MS-PBEl run on LaSnO (P4/nmm), (100) surface, 10.1 Å film (remark: doubtful) finished: work function = 2.6 eV
hybrid DFT (HSE06) run on TaPt2 (I4/mmm), (110) surface, 4.8 Å film finished: work function = 4.8 eV